First-principles data

compound & space group & case & functional & isotropic ¹¹B hyperfine coupling constant [MHz] & axial part b of the boron-11 hyperfine tensor (where A∥ = a + 2b) [MHz] & ¹¹B nuclear quadrupole coupling eQV_zz/h [MHz] & Voronoi atomic spin population ρ [electrons] \\
\hline
cubic boron nitride & F4̄3m, #216 & Cr(B), charge -2, spin 5/2, about Td symmetry, nucleus: B with 4 N at 1.55 to 1.57 Å, 4.41 Å from the atom with the most spin, mean of 12 alike & PBEsol on HSE06 geometries & 0.16 & 0.22 & -0.20 & 0.008 \\